First-principles data

Compound	Space group	System	Theory	Remark	E_exf (HSE06+TS) [meV/Å²]
rhombohedral Tl2NbSe2	R3m, #160	scheme: MBD-FI, parts: layers	HSE06+TS (on r2SCAN+rVV10's structures)	-	37.3
H2BPO5	P1	scheme: MBD, parts: layers	HSE06+TS (on r2SCAN+D4's structures)	-	50.0
H2TeO4	P21/c	scheme: MBD, parts: layers	HSE06+TS (on r2SCAN+rVV10's structures)	-	24.9
trigonal GeNF	P-3m1, #164	scheme: MBD-FI, parts: layers	HSE06+TS	-	21.0
monoclinic VO2F·H2O	Pc, #7	scheme: MBD-FI, parts: layers	HSE06+TS (on r2SCAN+rVV10's structures)	-	48.9
monoclinic CdSnO2(OH)2	C2/m, #12	scheme: MBD-FI, parts: layers	HSE06+TS (on r2SCAN+rVV10's structures)	-	70.2
trigonal Al7Cr3Te14	P-3, #147	scheme: MBD-FI, parts: layers	HSE06+TS (on r2SCAN+rVV10's structures, with its gain from restacking)	-	18.4
monoclinic Li2VO3(OH)	P21, #4	scheme: MBD-FI, parts: layers	HSE06+TS (on r2SCAN+rVV10's structures)	unreliable with an alkali metal	92.1
monoclinic MnH4P2O6	C2/c, #15	scheme: MBD-FI, parts: layers	HSE06+TS (on r2SCAN+U+rVV10's structures)	-	14.9
tetragonal HfSiTe	P4/nmm, #129	scheme: MBD-FI, parts: layers	HSE06+TS (on r2SCAN+D4's structures)	-	44.6
2H-NbS2	-	scheme: MBD-FI, parts: layers	HSE06+TS (on r2SCAN+rVV10's structures)	-	36.6
trigonal InCrNbO7	P-3, #147	scheme: MBD-FI, parts: layers	HSE06+TS (on r2SCAN+rVV10's structures, with its gain from restacking)	-	26.5
tungstenite (WS2)	P63/mmc, #194	scheme: MBD-FI, parts: layers	HSE06+TS (on r2SCAN+rVV10's structures)	-	34.6
rhombohedral BeSO4	R-3, #148	scheme: MBD-FI, parts: layers	HSE06+TS (on r2SCAN+rVV10's structures)	-	15.6
HfTe	P4/nmm	scheme: MBD-FI, parts: layers	HSE06+TS (on r2SCAN+rVV10's structures)	-	57.6
trigonal V7CH3Se14	P3, #143	scheme: MBD-FI, parts: layers	HSE06+TS (on r2SCAN+rVV10's structures)	-	21.3